{"compound": "Hf2Ti3N5", "space_group": "Immm", "method": "r²SCAN", "average DOS within approximately ±0.2 eV of the Fermi level [states/eV per atom]": 0.372}
{"compound": "FeCoNi2", "space_group": "Pmma, no. 51", "method": "GGA-PBE", "average DOS within approximately ±0.2 eV of the Fermi level [states/eV per atom]": 0.688, "DOS spin polarization near EF [%]": -52.14, "maximum atom-resolved spin moment [Bohr magnetons]": 2.711}
{"compound": "CdNaO2", "space_group": "P4/mmm, no. 123", "method": "revPBE", "average DOS within approximately ±0.2 eV of the Fermi level [states/eV per atom]": 0.983, "average vF [10⁵ m/s]": 1.947}
{"compound": "Zr4MoC5", "space_group": "R-3m, no. 166", "system": "+2.4% uniaxial strain along [0001]", "method": "r²SCAN", "average DOS within approximately ±0.2 eV of the Fermi level [states/eV per atom]": 0.208, "E_strained − E_unstrained [meV per atom]": 8.810, "uniaxial normal stress (compression negative) [GPa]": 9.770}
{"compound": "NbMoN2", "space_group": "R-3m, no. 166", "method": "AM05", "average DOS within approximately ±0.2 eV of the Fermi level [states/eV per atom]": 0.667, "average vF [10⁵ m/s]": 5.463}
{"compound": "Mn3ZnTe4", "space_group": "P-43m, no. 215", "method": "LDA", "average DOS within approximately ±0.2 eV of the Fermi level [states/eV per atom]": 0.896, "DOS spin polarization near EF [%]": -60.05, "maximum atom-resolved spin moment [Bohr magnetons]": 4.007}
{"compound": "AgPNCl", "space_group": "R3m", "method": "rev-vdW-DF2", "average DOS within approximately ±0.2 eV of the Fermi level [states/eV per atom]": 0.346, "average vF [10⁵ m/s]": 3.820}
{"compound": "WSiC2", "space_group": "P3m1, no. 156", "system": "+0.75% biaxial strain in the (0001) plane", "method": "PBEsol+SOC", "average DOS within approximately ±0.2 eV of the Fermi level [states/eV per atom]": 0.254, "average vF [10⁵ m/s]": 4.606}
{"compound": "MoSn2Se6", "space_group": "C2/m", "system": "on the lattice of MoSn2S6", "method": "LDA", "average DOS within approximately ±0.2 eV of the Fermi level [states/eV per atom]": 0.570, "maximum atom-resolved spin moment [Bohr magnetons]": 0.000}
{"compound": "Ta2Nb2CN3", "space_group": "P-6m2, no. 187", "method": "PW91", "remark": "doubtful", "average DOS within approximately ±0.2 eV of the Fermi level [states/eV per atom]": 0.379}
{"compound": "ReMoSSe3", "space_group": "P3m1, no. 156", "method": "GGA-PBE", "average DOS within approximately ±0.2 eV of the Fermi level [states/eV per atom]": 0.569, "DOS spin polarization near EF [%]": 15.30}
{"compound": "rocksalt YS", "system": "at 4.5 GPa", "experimental value": "YS (Fm-3m) at ambient pressure: melting point = 2038 °C, or 2311 K", "method": "GGA-PBEsol", "average DOS within approximately ±0.2 eV of the Fermi level [states/eV per atom]": 0.416, "average vF [10⁵ m/s]": 9.395, "melting point [K]": 3060}
{"compound": "PtNiTe2", "space_group": "R3m, no. 160", "system": "+1.5% biaxial strain in the (0001) plane", "method": "optB88-vdW", "average DOS within approximately ±0.2 eV of the Fermi level [states/eV per atom]": 0.559, "average vF [10⁵ m/s]": 6.309, "E_strained − E_unstrained [meV per atom]": 4.401, "direction-averaged in-plane stress σip (positive for tension) [GPa]": 2.170}
{"compound": "B2 RuAl", "space_group": "Pm-3m, no. 221", "method": "r²SCAN", "average DOS within approximately ±0.2 eV of the Fermi level [states/eV per atom]": 0.773, "average vF [10⁵ m/s]": 5.695}
{"compound": "VSnS4", "space_group": "P-3m1, no. 164", "system": "+1% uniaxial strain along [1-100]", "method": "rev-vdW-DF2", "average DOS within approximately ±0.2 eV of the Fermi level [states/eV per atom]": 0.336, "DOS spin polarization near EF [%]": 88.58, "maximum atom-resolved spin moment [Bohr magnetons]": 1.098}
{"compound": "PbBi", "space_group": "C2/m, no. 12", "method": "GGA-PBEsol", "average DOS within approximately ±0.2 eV of the Fermi level [states/eV per atom]": 0.542}